Q: What does optB88-vdW//r2SCAN+rVV10 give for MoO2Br2 adsorbed on a full inhibitor layer of bis(dimethylamino)dimethylsilane (bound by SiMe2(NMe2)2 → SiC4H12N* + C2H6N*; 1.1 per nm²), less one molecule per cell, on bare TiN(100) (1.78 nm² cell) (remark: not checked against measurements; its electronic state is in doubt)?
A: The molecular adsorption energy (negative if bound) is -4.59 eV.

Task: estimate the r2SCAN+rVV10 result for MoO2Cl2 adsorbed on a full inhibitor layer of trimethoxy(propyl)silane (bound by Si(nPr)(OMe)3 → SiC5H13O2* + CH2O* + ½ H2; 2.0 per nm²) on clean Mo(110) (1.54 nm² cell) (remark: not checked against measurements; it binds more strongly between the inhibitors; the adsorbed precursor is ionized, so this holds only at about one per cell).
Answer: molecular adsorption energy (negative if bound) -1.10 eV

Q: What does HSE06-D3(BJ)//r2SCAN+rVV10 give for tricarbonyl(1,3-cyclohexadiene)ruthenium adsorbed on a full inhibitor layer of trimethoxy(propyl)silane (bound by Si(nPr)(OMe)3 + H* → SiC5H13O2* + CH4O; 2.8 per nm²), less one molecule per cell, on amorphous SiO2 with 4.1 OH/nm² (1.45 nm² cell) (remark: not checked against measurements; one patch of a glass that a learned potential made; the slab has a lower form)?
A: The molecular adsorption energy (negative if bound) is -0.76 eV.

Task: estimate the optB88-vdW//r2SCAN+rVV10 result for tetrakis(dimethylamido)hafnium adsorbed on a full inhibitor layer of acetylacetone (enol) (bound by Hacac → C5H7O2* + ½ H2; 2.5 per nm²) on clean Ru(0001) (1.57 nm² cell) (remark: not checked against measurements).
Answer: molecular adsorption energy (negative if bound) -1.17 eV

Q: What does r2SCAN+rVV10 give for H2 adsorbed on amorphous Si3N4 with 4.3 NH2 and 4.3 NH per nm², carrying the product of N-H* + Ru(EtCp)2 → N-Ru(EtCp)* + EtCpH (1.16 nm² cell) (remark: not checked against measurements; one patch of a glass that a learned potential made; the precursor's own reaction is doubtful; the slab has a lower form)?
A: The molecular adsorption energy (negative if bound) is -0.11 eV.

Task: estimate the rev-vdW-DF2//r2SCAN+rVV10 result for dimethylbis(methylcyclopentadienyl)hafnium adsorbed on a full inhibitor layer of bis(dimethylamino)dimethylsilane (bound by SiMe2(NMe2)2 + H* → SiC4H12N* + C2H7N; 1.7 per nm²) on amorphous HfO2 with 6.7 OH/nm² (1.19 nm² cell) (remark: not checked against measurements; crowded by its periodic images; one patch of a glass that a learned potential made).
Answer: molecular adsorption energy (negative if bound) -0.60 eV

Task: estimate the optB88-vdW//r2SCAN+rVV10 result for HfCl4 adsorbed on a full inhibitor layer of butanethiol (bound by BuSH → C4H9S* + ½ H2; 6.1 per nm²), less one molecule per cell, on bare Cu(111) (1.48 nm² cell) (remark: not checked against measurements).
Answer: molecular adsorption energy (negative if bound) -0.69 eV

Task: estimate the rev-vdW-DF2//r2SCAN+rVV10 result for MoOCl4 adsorbed on a full inhibitor layer of acetic acid (bound by AcOH → C2H3O2* + ½ H2; 7.4 per nm²), less one molecule per cell, on clean W(110) (1.48 nm² cell) (remark: not checked against measurements; the adsorbed precursor is ionized, so this holds only at about one per cell).
Answer: molecular adsorption energy (negative if bound) -2.07 eV